Computed values

Co6Cu (space group C2/m), (001) surface, 7.3 Å film by r²SCAN => vacuum work function 4.50 eV
trigonal Sr2PtIn6(10-10) surface (space group P-3m1), 11.2-Å-thick slab by rev-vdW-DF2 => vacuum work function 3.29 eV
Y5Ir4Ni (space group P4/mmm), (110) surface, 4.7 Å film by GAM => vacuum work function 3.16 eV
monoclinic Sc2NO(110) surface (space group C2/c), 9.5-Å-thick slab by r²SCAN => vacuum work function 3.32 eV
hexagonal CrRh2(0001) surface (space group P63/mmc), 19.1-Å-thick slab by GGA-PBEsol => vacuum work function 4.65 eV
tetragonal MgAgCu2(100) surface (space group I-4m2), 9.6-Å-thick slab by LDA => vacuum work function 4.24 eV
Sr2Ag, (101)-oriented slab, ~10 Å thick, outermost Sr replaced by Ba by optB88-vdW => vacuum work function 2.61 eV
tetragonal Ca2Pd2Bi(100) surface (space group P4/mbm), 3.9-Å-thick slab by rev-vdW-DF2 => vacuum work function 3.16 eV
La3Ir (space group Pnma), (100) surface, 3.7 Å film by r²SCAN => vacuum work function 2.52 eV
NbCu2 (space group P6/mmm), (11-20) surface, 10.6 Å film by HISS (remark: doubtful) => vacuum work function 4.67 eV
tetragonal SrZnIn2Sn(100) surface (space group I4mm), 4.7-Å-thick slab by r²SCAN+D3(BJ) => vacuum work function 3.99 eV
monoclinic VPt2S4Te2 (space group C2/m), 2D sheet, 1-layer-thick film by rVV10 (remark: doubtful: the cells may differ in a second way, such as a distortion that only some of them made, so their differences needn't come from the stated change) => vacuum work function 5.33 eV
Hf2IrCo2, (100)-oriented slab, ~10 Å thick, indexed on the ordered crystal's axes, outermost Co replaced by Ni by GGA-PBEsol => vacuum work function 3.74 eV
IrNi5Zn4 (space group P4/mmm), (101) surface, 7.8 Å film by LDA => vacuum work function 4.05 eV
La8Ag2Al (space group C2/m), (010) surface, 7.7 Å film by GGA-PBEsol (remark: doubtful: the cells may differ in a second way, such as a distortion that only some of them made, so their differences needn't come from the stated change) => vacuum work function 3.04 eV
rhombohedral HfTi6Sn4(10-11) surface (space group R-3m), 4.8-Å-thick slab by GGA-PBEsol => vacuum work function 4.03 eV